DFT results

| formula | space group | case | method | result |
|---|---|---|---|---|
| In7GaAsSb7 | P1 | Se substituting for Sb (site 2 of 7), 1 in 14 | DFT-PBEsol | a-axis length 4.555 angstrom; lattice constant b 7.858 angstrom; lattice constant c 14.94 angstrom; mean dopant-site bond length (CN = 4) 2.788 angstrom; lattice volume change on a per-atom basis -0.228 % |
| Hf6CN5 | C2/m | (100) surface, slab thickness = 20.3 Å | PET-OMat-S (machine-learned potential) | surface energy σ 1.03 J/m2 |
| BiSbSe3 | R3m | two-dimensional crystal, 3-layer-thick film | PBE+D3(BJ) | cleavage energy 0.42 J/m2 |
| cadmium zirconate | R3c | Hf dopant on a Zr site, 1 out of 6 | DFT-PBEsol | a-axis length 5.547 angstrom; lattice constant c 14.47 angstrom; mean dopant-site bond length (CN = 6) 2.086 angstrom; lattice volume change on a per-atom basis -0.367 % |